Simulation summary

Within r2SCAN meta-GGA, an O atom (bonded to 2 Ga and 2 Zn; 3.87 Å from the defect) at an O vacancy (charge +2; the missing O was bonded to 1 Ga and 3 Zn; nearest metals Zn at 1.8 Å, Ga at 2.0 Å, Zn at 2.8 Å, Zn at 2.8 Å and In at 3.5 Å) in InGaZnO$_4$ (amorphous, low density, 5.24 g/cm³) (remark: not checked against measurements; a learned potential made the glass; includes a lasting rearrangement of the glass; without the cell's charged background, about 0.2 eV higher per unit of positive charge; with the core hole its sign may differ) is found to have an initial-state ΔBE(O 1s) vs. the O mean in the defect-free film of 0.70 eV and a ΔE$_B$(O 1s, initial state) with respect to the same site in the defect-free cell of 0.23 eV.